We ran DFT-r2SCAN on an O atom (of a hydroxyl; neighbours Zn at 2.01 Å (which has 4 O), In at 2.27 Å (5 O), In at 2.62 Å (7 O); H at 0.970 Å; 0.97 Å from the defect) at interstitial H (charge +1; as a hydroxyl; nearest metals Zn at 2.4 Å, In at 2.7 Å, In at 2.8 Å, Zn at 2.9 Å and Ga at 3.2 Å) in amorphous oxide with a metal composition of In:Ga:Zn = 1:4:1 (remark: such values missed their lab check; a learned potential made the glass) and found that its NQCC C_Q for ¹⁷O is -6.09 MHz and its EFG tensor asymmetry is 0.13. We ran binary-encounter-Bethe (BEB) theory on G0W0 levels//ωB97X-D3(BJ) on gaseous CdF (name: cadmium monofluoride) (remark: not checked against measurements) and found that its total electron ionization cross section at 70 eV is 5.89 Å², its total electron ionization cross section at 100 eV is 6.07 Å², its total electron ionization cross section at 200 eV is 5.38 Å², its total electron ionization cross section at 500 eV is 3.51 Å² and its total electron ionization cross section at 1000 eV is 2.23 Å². When a Na_Al center in Al4AsSb3 (#215) (alloy with ordered site occupancies) is calculated with DD-RSH-CAM (remark: a further charge may be stable), the upper limit of the stable charge-state range is 0.00 e and the minimum stable charge state is -2 e. When V-doped Σ5 (210)[001] symmetric tilt grain boundary of bcc Mo (area per solute atom of 0.89 nm²) is calculated with DFT-r2SCAN (remark: not checked against measurements; the fracture surfaces are metastable), the surface segregation energy from a substitutional site in bulk Mo, solute at its most stable site on either fracture surface (negative if bound) is -0.09 eV.